Computed values

- rhombohedral Mo₇Cr (No. 166), neutral missing Mo atom (VMo) (site 1 of 3), 32-atom supercell, Cr-rich conditions: HSE06 hybrid DFT (remark: doubtful: it includes the strain energy of another functional's geometry) E_f 3.7 eV
- orthorhombic La₃Ni (No. 62): PET-OMat-S (machine-learned potential) V/N 30 A^3/atom
- AcFBrI, 2D form: HISS (remark: doubtful) ionisation energy 7.7 eV
- orthorhombic Al₄InP₃Sb₂ (No. 44): r2SCAN meta-GGA V/N 25 A^3/atom